First-principles data

Formula; Space group; Case; Theory; Remark; Result
gas-phase reaction SeH(NCO) → Se + HNCO; -; -; ωB97M-V//PBE0-D3(BJ); not checked against measurements; "reaction enthalpy at 298 K 89.7 kJ/mol; Gibbs energy of reaction at 298 K and 1 bar 57 kJ/mol; Gibbs energy of reaction at 500 K and 1 bar 34 kJ/mol; Gibbs energy of reaction at 700 K and 1 bar 11 kJ/mol"
CH3 adsorbed on Al-terminated θ-CuAl2(001) precovered with 21.9 Cu per nm²; -; 1.46 nm² cell; rev-vdW-DF2; "this method missed its lab check on clean surfaces; the surface itself rearranges; the layer rearranges into a lower form than its reference; the layer has a lower arrangement that the search missed; the layer is metastable"; "adsorption energy (negative if bound) -1.55 eV; change in adsorption energy from the clean surface (positive if weaker) 0.72 eV"
amorphous In-Ga-Zn oxide (In:Ga:Zn = 4:1:1); -; Ga atom (bonded to 6 O at 1.90 to 2.11 Å), defect-free, quenched sample 3; LAK on r2SCAN geometries; "such values missed their lab check; a learned potential made the glass"; quadrupole coupling C_Q of ⁷¹Ga -7.8 MHz
gaseous PMe2(NEt2); -; name: (diethylamino)dimethylphosphine; ωB97M-V//ωB97X-D3(BJ); not checked against measurements; "vertical ionization energy 7.97 eV; adiabatic ionization energy 7.04 eV"
bare monoclinic HfO2(-111); -; Cl atom (bonded to Hf of the surface) of the adsorbed product of the step HfCl3* → HfCl2* + Cl* (earlier: HfCl4 dissociates at its bond to Cl), coverage 0.76 per nm²; r2SCAN ΔSCF on r2SCAN+rVV10 geometries; "not checked against measurements; the product may have lower forms"; "core-level Cl 2p3/2 binding-energy shift (relative to Cl bonded to Hf in gaseous HfCl4) -3.40 eV; initial-state part of the Cl 2p3/2 shift (relative to Cl bonded to Hf in gaseous HfCl4) -2.20 eV; final-state (screening) part of the Cl 2p3/2 shift (relative to Cl bonded to Hf in gaseous HfCl4) -1.20 eV"
added lanthanum atom in amorphous SiO2 with OH/Si = 1/6; -; charge state q = +1, lowest-energy site per supercell, averaged over supercells; r²SCAN; the glass is a bond-switching model; "Bader charge of La 2.24 e; net spin moment 0 μB"
α-cristobalite SiO2(101) with 4.9 Cl per nm²; -; "reaction SiMe3(NMe2) → SiMe3* + NMe2* (opening one of the surface's Si-O bonds; SiMe3(NMe2) = (dimethylamino)trimethylsilane), 1.63 nm² cell, gas at 10 Pa"; transition-state theory on optB88-vdW//r2SCAN+rVV10; "r2SCAN+rVV10 missed its lab check on sticking probabilities; with estimated vibrations"; log10 of the rate constant of the reaction from the adsorbed state in s⁻¹ (250 °C) -18.1
the gas-phase dissociation Mg(vinyl)2⁻ → Mg(vinyl)⁻ + C2H3; -; -; ωB97M-V//ωB97X-D3(BJ); not checked against measurements; dissociation energy at 0 K 2.31 eV
Al0.67Sc0.33N (wurtzite), O content 12.5% of anion sites, compensating cation vacancies 4.17% of cation sites; -; zero pressure, one Al30Sc16N42O6 SQS; LDA; the same calculation in r2SCAN+rVV10 missed its lab check; electromechanical coupling kt² 26.7 %
otherwise clean Si(001)-2×1; -; "reaction GaCH3* → Ga* + CH3* (decomposition of an adsorbed fragment; the group's CH3 moves to a surface Si atom that is two bonds from its site) bridging the two atoms of one dimer (Si and Si), 2.36 nm² cell"; transition-state theory on r2SCAN+rVV10; "this method missed its lab check on barriers; the surface rearranged as it relaxed"; "log10 of the rate constant of crossing the barrier in s⁻¹ (from the start of the path, 400 °C) 5.7; log10 of the rate constant of crossing the barrier in s⁻¹ (from the start of the path, 600 °C) 7.2; log10 of the rate constant of crossing the barrier in s⁻¹ (from the start of the path, 800 °C) 8.2; log10 of the rate constant of crossing the barrier in s⁻¹ (from the start of the path, 1000 °C) 8.9"
MgAl2O4 spinel; Fd-3m; Mo on Al's site; DD-RSH-CAM; a charge may not be stable; lowest stable charge -2 e
β-ZrF4(-111); -; reaction Zr(hfac)4* → Zr vacancy + Zr(hfac)4(g) at a top Zr atom (originally bonded to 6 F), 1.80 nm² cell; rev-vdW-DF2//r2SCAN+rVV10; "not checked against measurements; crowded by its periodic images"; desorption energy of the etch product 0.83 eV
H3PO4-assisted hydrolysis of the Si–O bond in Si(OH)3-OGa(OH)2(H2O) (gallium silicate cluster model) in aqueous solution; -; extra explicit waters: 3, etchant: 1 M, mechanism: associative; LC-ωPBE-D3(BJ)/SMD//B3LYP-D4; "this method missed its lab check; in ωB97M-V/SMD it lies below a neighboring minimum, so is no barrier from that side; includes the metal's uptake of water; the metal may hold too few waters; forms with a further bridge, which can be much lower, were left out"; Gibbs energy of the first transition state relative to the separated reactants (Si-O forms, 25 °C) 43.4 kJ/mol
the gas-phase reaction HfI4 + SiH3OH → Hf(OSiH3)I3 + HI; -; "second reactant: a molecular model of a lone silanol, in its smallest model; surface modeled: silica"; transition-state theory with Eckart tunneling on ωB97M-V//ωB97X-D3(BJ); not checked against measurements; "log10 of the reaction probability per collision (100 °C, high-pressure limit) -4.8; log10 of the reaction probability per collision (200 °C, high-pressure limit) -4.8; log10 of the reaction probability per collision (300 °C, high-pressure limit) -4.8; log10 of the reaction probability per collision (400 °C, high-pressure limit) -4.8"
gaseous ReI4; -; name: rhenium tetraiodide; PBE0-D3(BJ)//ωB97X-D3(BJ); -; electronic energy of the doublet relative to the quartet 0.19 eV
wet-etch step in which HF and H3O⁺ in water jointly break the Si-O bond of the SiO2 cluster model Si(OSiH3)(OH)2-OSiH3; -; associative mechanism, 3 additional explicit waters, preformed etchant complex at 1 mol/L; PBE0-D3(BJ)/SMD//B3LYP-D4; this method missed its lab check; "Gibbs energy of the third intermediate relative to the separated reactants (adduct, 25 °C) 42.3 kJ/mol; Gibbs energy of the fourth transition state relative to the separated reactants (Si-O breaks, 25 °C) 46.5 kJ/mol; Gibbs energy of the product complex relative to the separated reactants (25 °C) 18.0 kJ/mol"
cubic Au; Fm-3m; O_i; PBEsol + defect scattering theory; -; residual resistivity in the dilute limit 6.37 μΩ cm per at.%
amorphous InGaZnO4 quenched at 270 K/ps; -; "O atom (bonded to 2 In and 1 Ga; 3.33 Å from the defect) at an O vacancy holding two H (charge +2; as one H on metal and a hydroxyl; the missing O was bonded to 2 In and 2 Ga; nearest metals Ga at 1.8 Å, In at 2.0 Å, Ga at 2.4 Å, In at 2.6 Å and In at 3.7 Å)"; r²SCAN; "not checked against measurements; a learned potential made the glass; without the cell's charged background, about 0.2 eV higher per unit of positive charge; with the core hole its sign may differ"; "initial-state O 1s binding-energy shift (relative to its element's mean in the defect-free film) 0.60 eV; initial-state O 1s binding-energy shift (relative to the same atom without the defect) 0.14 eV"
SiI4 adsorption complex on clean W(110); -; coverage 0.88 per nm², reacted: split into Si (on W) and 4 × I (on W), 4 I-Si bonds opened; rev-vdW-DF2; -; shortest bond from adsorbate Si to surface W 2.44 Å
polar orthorhombic (Pca21) ZrO2 with Tm on 18.8% of the cation sites and compensating vacancies on 4.69% of the O sites; -; stress-free, one quasi-random Zr26Tm6O61 cell; HSE06; "not checked against measurements; the polar phase is strongly distorted"; "lattice constant a 5.239 Å; lattice constant b 5.125 Å; lattice constant c 5.145 Å"
orthorhombic YF3; Pnma; Ge on Y's site; DD-RSH-CAM; "the carriers may be the host's own; a charge may not be stable; this method missed its lab check"; lowest stable charge -3 e
the gas-phase dissociative ionization e⁻ + BF3(NCMe) → BF3⁺ + MeCN + 2 e⁻; -; NCMe: acetonitrile; PBE0-D3(BJ)//ωB97X-D3(BJ); not checked against measurements; thermochemical threshold energy at 0 K 15.40 eV
the gas-phase protolysis Rh(acac)3 + CH3OH → Rh(CH3O)(acac)2 + Hacac; -; Hacac: acetylacetone (enol), acac: acetylacetonate; ωB97M-V//ωB97X-D3(BJ); -; "Eckart tunneling factor at the highest transition state (100 °C) 1; Eckart tunneling factor at the highest transition state (200 °C) 1; Eckart tunneling factor at the highest transition state (300 °C) 1; Eckart tunneling factor at the highest transition state (400 °C) 1"
the aqueous conversion of [Cu(N2H4)(H2O)5]²⁺ (octahedral, doublet, ligand bound by 1 amine N) to [Cu(N2H4)(H2O)4]²⁺ (square pyramidal, doublet, ligand bound by 1 amine N); -; "balanced by liquid water; ligand, in any protonation state: hydrazine"; PBE0-D3(BJ)/SMD//B3LYP-D4 with no outer waters; not checked against measurements; standard Gibbs energy change at 25 °C 0.3 kJ/mol
BCl2⁻ formation from gaseous BCl2(NH3) by electron-induced dipolar dissociation with loss of NH3⁺; -; -; PBE0-D3(BJ)//ωB97X-D3(BJ); not checked against measurements; thermochemical threshold energy at 0 K 10.02 eV
hydroxylated monoclinic ZrO2(-111) surface (4.5 bridging OH/nm²); -; N atom (bonded to 2 C, and to Zr of the surface) of intact adsorbed pyridine, adsorbed at an areal density of 0.75/nm²; r2SCAN on r2SCAN+rVV10 geometries; -; "Bader charge of N (ground state) -1.35 e; Bader charge of N (with the core hole, counting its charge) -1.20 e; adsorbate's gain of Bader electrons with the core hole (which overstates the charge transfer) 0.13"
Ti3AlC(001)/amorphous HfO2/Ti3AlC(001); -; "Al atom (bonded to 12 Ti at 2.84 to 3.14 Å; 4.1 Å into the electrode from the electrode's outer plane) in a stack"; r2SCAN ΔSCF; "atoms' shifts narrowly missed their lab check; one small model of the interface; the stack's own moments are left out"; core-level Al 2p binding energy (from the Fermi level, calibrated to one measured line) 72.15 eV
amorphous 2:1:1 indium-gallium-zinc oxide; -; "O atom (of a hydroxyl; neighbours In at 2.10 Å (which has 5 O), In at 2.17 Å (5 O), In at 2.27 Å (6 O); H at 0.997 Å; 1.0 Å from the defect) at interstitial H (charge +1; as a hydroxyl; nearest metals In at 2.4 Å, In at 2.5 Å, Ga at 2.6 Å, In at 2.8 Å and In at 3.0 Å)"; LAK ΔSCF on r2SCAN geometries; "a learned potential made the glass; without the cell's charged background, about 0.2 eV higher per unit of positive charge"; core-level O 1s binding-energy shift (relative to its element's mean in the defect-free film) 1.94 eV
Si-substituted Pca2₁ Hf0.5Zr0.5O2, 6.25% of cation sites; -; (111)-oriented film at 0% epitaxial strain, biaxial, one Hf15Zr15Si2O64 special quasirandom structure, uniform switching in which polar layers become spacers and vice versa; PBEsol; "not checked against measurements; another path to the same state is lower"; switching barrier 41.7 meV per formula unit
Cl_O in amorphous In-Ga-Zn-O (In:Ga:Zn = 3:1:1); -; O site, first-shell In at 2.10, 2.18, 2.23 and 2.40 Å in the undefected cell; HSE06; "a learned potential made the glass; not checked against measurements; one site in one model"; "reaction energy of filling the O vacancy (negative if favourable) (from ½Cl2, charge 0 when empty and +1 when filled, Fermi level at the conduction band minimum) -2.57 eV; reaction energy of filling the O vacancy (negative if favourable) (from ½Cl2, charge +2 when empty and +1 when filled, Fermi level at the conduction band minimum) -2.11 eV"
substrate-free alpha-Al2O3 film (R-3c corundum) with (0001) orientation and 8 layers of cations; -; indexing cell 4.8 Å × 4.8 Å × 13.0 Å, HF uptake of 2 per 20 Å² per side; one-shot HSE06 on r2SCAN+rVV10 orbitals and geometries; "this method missed its lab check; sensitive to the arrangement of H; the k-mesh can miss a band edge"; "ionisation energy (from the bulk band edge, face with the higher vacuum level) 8.16 eV; ionisation energy (from the bulk band edge, face with the lower vacuum level) 6.67 eV"
rearranged form of bare β-Ga2O3(010), after replacing 2.9 O per nm² by 2 Br each; -; reaction O(surface) + Br2(g) → 2 Br(surface) + 1/2 O2(g), 1.37 nm² cell; r2SCAN+rVV10; "not checked against measurements; a rebuilt layer, which a real surface needn't reach"; mean reaction energy (from zero up to this coverage) -1.24 eV